Relaxed structures from a DFT study of these cases:
- H2 adsorbed on amorphous Si3N4 with 4.3 NH2 and 4.3 NH per nm², carrying the product of N-H* + WF6 → N-WF5* + HF
- the reaction WF5* + H2 → WHF4* + HF on amorphous Si3N4 with 4.3 NH2 and 4.3 NH per nm², carrying the product of N-H* + WF6 → N-WF5* + HF

They can include metastable forms and reference structures, such as a clean host or a free molecule. Learned potentials proposed many of the starting structures, and made any amorphous part.

A slab (F5H29N46Si31W), relaxed in r2SCAN+rVV10 with the first 39 atoms held:
112
Lattice="10.7284 0 0 0.5929 10.8538 0 0 0 27.5" pbc="T T F"
H 2.188 4.547 6
H 5.754 2.33 6.18
H 10.494 4.26 6.169
H 3.997 7.335 6.398
H 6.981 8.052 6.418
H 3.483 2.948 6.589
H 6.258 10.457 6.727
H 5.228 4.858 6.786
Si 1.007 4.578 6.898
H 1.956 8.568 7.009
H 10.335 1.802 7.178
N 3.734 6.919 7.282
Si 5.192 1.868 7.478
N 3.711 2.662 7.536
N 8.811 6.255 7.483
H 2.967 10.382 7.474
N 5.474 0.144 7.553
H 8.732 0.884 7.606
H 11.187 8.916 7.608
N 0.959 6.191 7.706
Si 7.428 7.49 7.714
N 8.138 0.096 7.828
Si 4.791 5.75 7.882
Si 2.231 7.385 7.867
N 10.335 8.554 8.019
N 1.193 3.546 8.276
Si 10.277 6.88 8.401
N 3.258 10.443 8.433
Si 10.619 2.415 8.501
N 6.178 6.616 8.522
Si 6.696 0.455 8.708
N 6.376 2.136 8.84
Si 2.89 3.427 8.774
Si 9.291 9.658 8.783
Si 8.696 4.95 8.914
N 7.897 8.588 8.904
N 9.094 3.269 8.985
N 3.942 4.813 9.137
N 2.371 7.853 9.543
Si 2.259 0.794 9.616
N 0.538 1.14 9.563
Si 3.487 9.263 9.63
Si 7.495 3.03 9.843
N 9.808 5.958 9.79
N 7.275 4.743 9.893
N 3.078 2.261 9.996
N 4.978 8.626 10.001
Si 6.637 8.916 10.041
Si 6.423 6.204 10.216
N 7.098 10.531 10.342
N 9.639 10.52 10.316
Si 3.925 5.101 10.819
N 3.426 10.56 10.806
Si 10.52 0.266 10.899
Si 1.958 7.083 11.099
N 7.037 7.589 11.098
N 2.289 5.346 11.248
N 5.009 6.289 11.24
N 7.785 2.466 11.465
Si 10.024 5.758 11.456
Si 8.417 10.336 11.512
Si 3.662 2.445 11.617
N 4.627 3.799 11.606
Si 4.695 7.946 11.621
N 0.961 9.676 11.601
N 11.109 7.052 11.783
N 10.523 4.128 11.863
N 3.026 7.994 12.145
N 4.739 1.268 12.238
N 10.477 1.358 12.267
Si 9.417 2.762 12.3
Si 1.461 4.231 12.321
Si 4.373 10.707 12.265
Si 10.626 8.589 12.436
N 8.948 8.859 12.376
H 5.066 4.039 12.49
N 8.722 6.029 12.523
Si 6.446 1.777 12.557
N 2.215 2.702 12.562
Si 7.899 7.509 12.558
N 5.258 9.279 12.587
Si 2.136 9.374 12.845
N 7.38 0.388 12.896
Si 1.262 1.402 13.238
H 8.55 5.304 13.214
N 2.937 10.84 13.308
H 5.744 9.116 13.464
H 1.094 5.991 13.746
H 7.872 10.685 13.732
N 6.187 2.843 13.857
N 8.993 3.225 13.915
N 1.595 5.107 13.895
N 0.846 8.838 13.875
N 6.995 7.62 14.029
H 6.852 3.529 14.172
H 6.291 6.911 14.211
F 4.272 5.615 14.326
H 8.483 2.522 14.437
H 5.336 2.806 14.394
H 9.842 3.414 14.444
H 0.936 8.24 14.682
N 0.755 1.855 14.813
H 7.551 7.741 14.866
F 3.342 3.357 15.113
H 10.733 1.29 15.19
H 9.734 6.301 15.244
W 2.789 5.107 15.375
H 1.492 1.916 15.503
F 2.234 6.854 15.684
H 10.049 6.402 15.911
F 1.603 4.452 16.646
F 3.983 5.407 16.807

A slab (F5H29N46Si31W), relaxed in r2SCAN+rVV10 with the first 39 atoms held:
112
Lattice="10.7284 0 0 0.5929 10.8538 0 0 0 27.5" pbc="T T F"
H 2.188 4.547 6
H 5.754 2.33 6.18
H 10.494 4.26 6.169
H 3.997 7.335 6.398
H 6.981 8.052 6.418
H 3.483 2.948 6.589
H 6.258 10.457 6.727
H 5.228 4.858 6.786
Si 1.007 4.578 6.898
H 1.956 8.568 7.009
H 10.335 1.802 7.178
N 3.734 6.919 7.282
Si 5.192 1.868 7.478
N 3.711 2.662 7.536
N 8.811 6.255 7.483
H 2.967 10.382 7.474
N 5.474 0.144 7.553
H 8.732 0.884 7.606
H 11.187 8.916 7.608
N 0.959 6.191 7.706
Si 7.428 7.49 7.714
N 8.138 0.096 7.828
Si 4.791 5.75 7.882
Si 2.231 7.385 7.867
N 10.335 8.554 8.019
N 1.193 3.546 8.276
Si 10.277 6.88 8.401
N 3.258 10.443 8.433
Si 10.619 2.415 8.501
N 6.178 6.616 8.522
Si 6.696 0.455 8.708
N 6.376 2.136 8.84
Si 2.89 3.427 8.774
Si 9.291 9.658 8.783
Si 8.696 4.95 8.914
N 7.897 8.588 8.904
N 9.094 3.269 8.985
N 3.942 4.813 9.137
N 2.371 7.853 9.543
Si 2.26 0.794 9.616
N 0.539 1.139 9.562
Si 3.488 9.263 9.63
Si 7.495 3.03 9.842
N 9.807 5.959 9.79
N 7.275 4.742 9.892
N 3.078 2.262 9.997
N 4.978 8.625 10.001
Si 6.638 8.916 10.042
Si 6.424 6.204 10.217
N 7.098 10.531 10.342
N 9.64 10.521 10.316
Si 3.925 5.101 10.82
N 3.428 10.56 10.805
Si 10.521 0.266 10.897
Si 1.958 7.083 11.099
N 7.039 7.588 11.099
N 5.01 6.289 11.242
N 2.29 5.346 11.252
N 7.785 2.465 11.464
Si 10.022 5.758 11.456
Si 8.417 10.337 11.512
Si 3.662 2.446 11.617
N 4.627 3.8 11.608
Si 4.695 7.946 11.621
N 0.963 9.675 11.599
N 11.109 7.052 11.782
N 10.522 4.127 11.86
N 3.026 7.994 12.145
N 4.74 1.269 12.238
N 10.478 1.357 12.266
Si 9.416 2.761 12.299
Si 1.458 4.23 12.32
Si 4.376 10.707 12.263
Si 10.627 8.589 12.434
N 8.949 8.861 12.375
H 5.071 4.036 12.489
N 8.721 6.028 12.524
Si 6.447 1.778 12.556
N 2.215 2.702 12.563
Si 7.901 7.51 12.559
N 5.26 9.28 12.585
Si 2.136 9.374 12.843
N 7.381 0.39 12.897
Si 1.262 1.4 13.238
H 8.571 5.318 13.235
N 2.939 10.839 13.306
H 5.743 9.115 13.463
H 1.062 5.985 13.739
H 7.873 10.685 13.732
N 6.19 2.85 13.852
N 8.997 3.217 13.917
N 1.566 5.105 13.899
N 0.847 8.84 13.874
N 7.001 7.628 14.031
H 6.866 3.524 14.172
H 6.301 6.922 14.23
H 8.492 2.507 14.435
H 5.345 2.81 14.398
H 9.849 3.4 14.443
F 4.212 5.691 14.378
H 0.942 8.244 14.682
N 0.757 1.849 14.814
H 7.553 7.782 14.865
F 3.371 3.385 15.095
H 10.738 1.283 15.193
W 2.739 5.103 15.395
H 1.495 1.914 15.503
H 4.021 9.188 15.537
F 2.056 6.799 15.748
H 4.181 8.629 16.003
F 1.593 4.332 16.637
F 3.89 5.476 16.843

A slab (F5H27N46Si31W), relaxed in r2SCAN+rVV10 with the first 39 atoms held:
110
Lattice="10.7284 0 0 0.5929 10.8538 0 0 0 27.5" pbc="T T F"
H 2.188 4.547 6
H 5.754 2.33 6.18
H 10.494 4.26 6.169
H 3.997 7.335 6.398
H 6.981 8.052 6.418
H 3.483 2.948 6.589
H 6.258 10.457 6.727
H 5.228 4.858 6.786
Si 1.007 4.578 6.898
H 1.956 8.568 7.009
H 10.335 1.802 7.178
N 3.734 6.919 7.282
Si 5.192 1.868 7.478
N 3.711 2.662 7.536
N 8.811 6.255 7.483
H 2.967 10.382 7.474
N 5.474 0.144 7.553
H 8.732 0.884 7.606
H 11.187 8.916 7.608
N 0.959 6.191 7.706
Si 7.428 7.49 7.714
N 8.138 0.096 7.828
Si 4.791 5.75 7.882
Si 2.231 7.385 7.867
N 10.335 8.554 8.019
N 1.193 3.546 8.276
Si 10.277 6.88 8.401
N 3.258 10.443 8.433
Si 10.619 2.415 8.501
N 6.178 6.616 8.522
Si 6.696 0.455 8.708
N 6.376 2.136 8.84
Si 2.89 3.427 8.774
Si 9.291 9.658 8.783
Si 8.696 4.95 8.914
N 7.897 8.588 8.904
N 9.094 3.269 8.985
N 3.942 4.813 9.137
N 2.371 7.853 9.543
Si 2.26 0.794 9.616
N 0.538 1.139 9.562
Si 3.488 9.263 9.63
Si 7.495 3.03 9.842
N 9.807 5.958 9.79
N 7.275 4.742 9.892
N 3.078 2.261 9.996
N 4.978 8.625 10.002
Si 6.637 8.916 10.042
Si 6.424 6.203 10.217
N 7.098 10.53 10.342
N 9.639 10.521 10.316
Si 3.926 5.101 10.819
N 3.426 10.56 10.806
Si 10.521 0.266 10.898
Si 1.958 7.083 11.099
N 7.039 7.588 11.098
N 2.289 5.346 11.249
N 5.009 6.29 11.24
N 7.785 2.466 11.465
Si 10.023 5.758 11.456
Si 8.417 10.337 11.512
Si 3.662 2.446 11.617
N 4.628 3.799 11.606
Si 4.694 7.946 11.621
N 0.962 9.676 11.6
N 11.109 7.053 11.782
N 10.523 4.128 11.864
N 3.025 7.993 12.146
N 4.739 1.268 12.238
N 10.478 1.358 12.266
Si 9.416 2.762 12.3
Si 1.46 4.231 12.32
Si 4.374 10.707 12.265
Si 10.626 8.589 12.434
N 8.948 8.861 12.376
H 5.067 4.038 12.49
N 8.721 6.028 12.524
Si 6.446 1.778 12.556
N 2.215 2.703 12.562
Si 7.901 7.509 12.558
N 5.258 9.279 12.588
Si 2.135 9.374 12.844
N 7.38 0.39 12.897
Si 1.262 1.402 13.238
H 8.572 5.318 13.234
N 2.937 10.84 13.307
H 5.741 9.115 13.465
H 1.089 5.995 13.74
H 7.869 10.684 13.731
N 6.188 2.846 13.855
N 8.995 3.219 13.917
N 1.589 5.111 13.896
N 0.845 8.838 13.874
N 6.999 7.622 14.031
H 6.857 3.529 14.171
H 6.306 6.906 14.221
F 4.267 5.612 14.313
H 8.483 2.512 14.434
H 5.339 2.808 14.396
H 9.846 3.398 14.446
H 0.94 8.243 14.682
N 0.756 1.855 14.814
H 7.555 7.761 14.865
F 3.352 3.36 15.107
H 10.736 1.288 15.192
W 2.79 5.108 15.369
H 1.496 1.913 15.502
F 2.222 6.851 15.684
F 1.62 4.439 16.647
F 3.987 5.43 16.794

A slab (F4H28N46Si31W), relaxed in r2SCAN+rVV10 with the first 39 atoms held:
110
Lattice="10.7284 0 0 0.5929 10.8538 0 0 0 27.5" pbc="T T F"
H 2.188 4.547 6
H 5.754 2.33 6.18
H 10.494 4.26 6.169
H 3.997 7.335 6.398
H 6.981 8.052 6.418
H 3.483 2.948 6.589
H 6.258 10.457 6.727
H 5.228 4.858 6.786
Si 1.007 4.578 6.898
H 1.956 8.568 7.009
H 10.335 1.802 7.178
N 3.734 6.919 7.282
Si 5.192 1.868 7.478
N 3.711 2.662 7.536
N 8.811 6.255 7.483
H 2.967 10.382 7.474
N 5.474 0.144 7.553
H 8.732 0.884 7.606
H 11.187 8.916 7.608
N 0.959 6.191 7.706
Si 7.428 7.49 7.714
N 8.138 0.096 7.828
Si 4.791 5.75 7.882
Si 2.231 7.385 7.867
N 10.335 8.554 8.019
N 1.193 3.546 8.276
Si 10.277 6.88 8.401
N 3.258 10.443 8.433
Si 10.619 2.415 8.501
N 6.178 6.616 8.522
Si 6.696 0.455 8.708
N 6.376 2.136 8.84
Si 2.89 3.427 8.774
Si 9.291 9.658 8.783
Si 8.696 4.95 8.914
N 7.897 8.588 8.904
N 9.094 3.269 8.985
N 3.942 4.813 9.137
N 2.371 7.853 9.543
Si 2.258 0.792 9.616
N 0.537 1.135 9.557
Si 3.489 9.261 9.629
Si 7.495 3.031 9.841
N 9.806 5.955 9.785
N 7.277 4.743 9.895
N 3.063 2.265 10.004
N 4.981 8.624 10.005
Si 6.641 8.915 10.045
Si 6.426 6.204 10.216
N 7.101 10.53 10.344
N 9.643 10.52 10.319
Si 3.934 5.096 10.82
N 3.43 10.559 10.804
Si 10.527 0.265 10.898
Si 1.962 7.082 11.105
N 7.049 7.584 11.098
N 5.015 6.288 11.247
N 2.307 5.348 11.279
Si 10.032 5.76 11.447
N 7.789 2.467 11.463
Si 8.42 10.337 11.514
Si 3.668 2.454 11.616
N 4.671 3.781 11.559
Si 4.694 7.946 11.623
N 0.969 9.681 11.607
N 11.104 7.067 11.747
N 10.526 4.124 11.844
N 4.74 1.27 12.241
N 3.029 7.994 12.153
N 10.5 1.367 12.261
Si 9.425 2.764 12.287
Si 1.455 4.256 12.344
Si 4.377 10.707 12.261
Si 10.633 8.586 12.429
N 8.952 8.864 12.382
H 5.082 4.031 12.452
N 8.746 6.035 12.537
Si 6.447 1.78 12.551
N 2.248 2.736 12.609
Si 7.91 7.51 12.558
N 5.265 9.28 12.586
N 7.384 0.395 12.897
Si 2.138 9.376 12.853
Si 1.279 1.415 13.235
H 8.557 5.301 13.213
N 2.943 10.846 13.307
H 5.725 9.115 13.475
H 7.866 10.687 13.729
N 6.192 2.843 13.861
N 9.006 3.203 13.913
N 1.376 5.099 13.931
F 3.821 5.187 13.905
N 0.846 8.837 13.876
N 7.003 7.618 14.03
H 6.843 3.549 14.161
H 0.429 5.404 14.15
H 6.319 6.894 14.219
H 8.445 2.507 14.393
H 5.32 2.85 14.364
H 9.867 3.273 14.455
H 0.916 8.238 14.684
N 0.764 1.85 14.82
H 7.56 7.754 14.864
H 0.093 1.204 15.219
W 2.612 5.626 15.274
H 1.52 1.966 15.484
F 3.311 7.35 15.517
F 1.134 6.486 16.04
H 1.946 4.406 16.238
F 4.072 4.956 16.256

A slab (F4H28N46Si31W), relaxed in r2SCAN+rVV10 with the first 39 atoms held:
110
Lattice="10.7284 0 0 0.5929 10.8538 0 0 0 27.5" pbc="T T F"
H 2.188 4.547 6
H 5.754 2.33 6.18
H 10.494 4.26 6.169
H 3.997 7.335 6.398
H 6.981 8.052 6.418
H 3.483 2.948 6.589
H 6.258 10.457 6.727
H 5.228 4.858 6.786
Si 1.007 4.578 6.898
H 1.956 8.568 7.009
H 10.335 1.802 7.178
N 3.734 6.919 7.282
Si 5.192 1.868 7.478
N 3.711 2.662 7.536
N 8.811 6.255 7.483
H 2.967 10.382 7.474
N 5.474 0.144 7.553
H 8.732 0.884 7.606
H 11.187 8.916 7.608
N 0.959 6.191 7.706
Si 7.428 7.49 7.714
N 8.138 0.096 7.828
Si 4.791 5.75 7.882
Si 2.231 7.385 7.867
N 10.335 8.554 8.019
N 1.193 3.546 8.276
Si 10.277 6.88 8.401
N 3.258 10.443 8.433
Si 10.619 2.415 8.501
N 6.178 6.616 8.522
Si 6.696 0.455 8.708
N 6.376 2.136 8.84
Si 2.89 3.427 8.774
Si 9.291 9.658 8.783
Si 8.696 4.95 8.914
N 7.897 8.588 8.904
N 9.094 3.269 8.985
N 3.942 4.813 9.137
N 2.371 7.853 9.543
Si 2.264 0.793 9.614
N 0.543 1.148 9.58
Si 3.483 9.263 9.633
Si 7.495 3.029 9.843
N 9.802 5.965 9.786
N 7.276 4.742 9.895
N 3.12 2.239 9.956
N 4.978 8.631 10.004
Si 6.638 8.919 10.041
Si 6.424 6.203 10.218
N 7.105 10.53 10.345
N 9.646 10.522 10.319
Si 3.926 5.096 10.823
N 3.417 10.56 10.815
Si 10.525 0.263 10.909
Si 1.959 7.074 11.107
N 7.031 7.593 11.104
N 5.009 6.287 11.249
N 2.296 5.344 11.277
Si 10.022 5.75 11.448
N 7.787 2.457 11.464
Si 8.423 10.337 11.515
Si 3.688 2.432 11.573
N 4.646 3.789 11.585
Si 4.7 7.948 11.621
N 0.959 9.677 11.624
N 10.503 4.108 11.805
N 11.107 7.045 11.775
N 3.03 7.995 12.145
N 4.747 1.26 12.227
N 10.476 1.352 12.299
Si 9.417 2.767 12.286
Si 1.445 4.201 12.301
Si 4.373 10.707 12.272
N 2.203 2.662 12.431
Si 10.632 8.571 12.444
N 8.956 8.86 12.377
H 5.081 4.001 12.479
N 8.719 6.026 12.515
Si 6.448 1.773 12.565
Si 7.908 7.513 12.556
N 5.249 9.279 12.6
N 7.39 0.389 12.903
Si 2.135 9.362 12.857
Si 1.301 1.413 13.178
H 8.539 5.313 13.212
N 2.927 10.84 13.328
H 5.755 9.119 13.465
H 7.887 10.686 13.74
N 6.168 2.846 13.855
N 9.013 3.218 13.906
N 0.858 8.802 13.889
N 1.459 4.767 13.962
H 1.057 5.699 14.044
N 7.027 7.642 14.04
H 6.86 3.484 14.208
H 6.377 6.902 14.279
H 5.31 2.811 14.389
H 9.743 3.695 14.424
H 8.56 2.535 14.5
H 0.952 8.16 14.664
N 0.995 1.974 14.856
H 7.596 7.839 14.854
F 3.261 3.055 14.972
H 10.758 1.841 15.139
H 1.551 1.385 15.473
W 1.801 4.04 15.729
H 10.871 3.776 15.991
F 1.023 5.685 16.269
F 3.201 4.915 16.624
F 1.846 2.826 17.178
